(1-ethyl-1,4-cyclohexadiene)(ethylbenzene)ruthenium adsorbed on a full inhibitor layer of trimethoxy(propyl)silane (bound by Si(nPr)(OMe)3 + H* → SiC5H13O2* + CH4O; 2.8 per nm²) on amorphous SiO2 with 4.1 OH per nm² (1.45 nm² cell) was studied in transition-state theory on optB88-vdW//r2SCAN+rVV10 (remark: not checked against measurements; crowded by its periodic images; one patch of a glass that a learned potential made; the slab has a lower form; with estimated vibrations), where its log10 of the molecular desorption rate constant in s⁻¹ at 150 °C equals 9.6, its log10 of the molecular desorption rate constant in s⁻¹ at 250 °C equals 11.4 and its log10 of the molecular desorption rate constant in s⁻¹ at 350 °C equals 12.6. Bis(ethylcyclopentadienyl)ruthenium adsorbed on a full inhibitor layer of diethyl disulfide (bound by Et2S2 → 2 C2H5S*; 2.5 per nm²) on clean Ru(0001) surface (cell footprint 1.57 nm²) was studied in transition-state theory on optB88-vdW//r2SCAN+rVV10 (remark: not checked against measurements; with estimated vibrations), where its log10 of the molecular desorption rate constant in s⁻¹ at 150 °C equals 10.8 and its log10 of the molecular desorption rate constant in s⁻¹ at 250 °C equals 12.3. Within transition-state theory on optB88-vdW//r2SCAN+rVV10, tricarbonyl(2,3-dimethylbutadiene)ruthenium adsorbed on a full inhibitor layer of aniline (bound by aniline → C6H6N* + ½ H2; 5.4 per nm²), less one molecule per cell, on clean Cu(111) surface (cell footprint 1.48 nm²) (remark: not checked against measurements; with estimated vibrations) is found to have a log10 of the molecular desorption rate constant in s⁻¹ at 150 °C of 11.8. Bis(tert-butylimido)bis(dimethylamido)molybdenum adsorbed on a full inhibitor layer of butanethiol (bound by BuSH → C4H9S* + ½ H2; 5.6 per nm²) on bare TiN(100) slab (cell footprint 1.78 nm²) was studied in transition-state theory on optB88-vdW//r2SCAN+rVV10 (remark: not checked against measurements; the reference layer relaxed to a lower form; with estimated vibrations), where its log10 of the molecular desorption rate constant in s⁻¹ at 150 °C equals 11.2 and its log10 of the molecular desorption rate constant in s⁻¹ at 250 °C equals 12.9. MoF6 adsorbed on a full inhibitor layer of butylphosphonic acid (bound by BuPO3H2 + OH* → PC4H10O3* + H2O; 5.4 per nm²) on amorphous Al₂O₃ surface bearing 7.2 OH groups per nm² (cell footprint 1.11 nm²) was studied in transition-state theory on optB88-vdW//r2SCAN+rVV10 (remark: not checked against measurements; one patch of a glass that a learned potential made; the reference layer relaxed to a lower form; the slab has a lower form; with estimated vibrations), where its log10 of the molecular desorption rate constant in s⁻¹ at 250 °C equals 12.0, its log10 of the molecular desorption rate constant in s⁻¹ at 400 °C equals 12.7 and its log10 of the molecular desorption rate constant in s⁻¹ at 550 °C equals 13.2. Within transition-state theory on r2SCAN+rVV10, an inhibitor layer of pyridine (bound by pyridine → pyridine*) on amorphous HfO₂ surface bearing 6.7 OH groups per nm² (inhibitor coverage 0.8 nm⁻² (molecules), 1.19 nm² cell) (remark: this method missed its lab check on layers' densities and losses; one patch of a glass that a learned potential made; this layer may not form) is found to have a log10 of the molecular desorption rate constant in s⁻¹ at 150 °C of 2.2, a log10 of the molecular desorption rate constant in s⁻¹ at 250 °C of 5.1, a log10 of the molecular desorption rate constant in s⁻¹ at 350 °C of 7.0 and a log10 of the molecular desorption rate constant in s⁻¹ at 450 °C of 8.3. Bis(ethylbenzene)molybdenum adsorbed on a full inhibitor layer of ethanol (bound by EtOH → C2H5O* + ½ H2; 6.7 per nm²), less one molecule per cell, on clean W(110) surface (cell footprint 1.48 nm²) was studied in transition-state theory on optB88-vdW//r2SCAN+rVV10 (remark: not checked against measurements; a better pose may have been missed; the reference layer relaxed to a lower form; with estimated vibrations), where its log10 of the molecular desorption rate constant in s⁻¹ at 150 °C equals 11.9.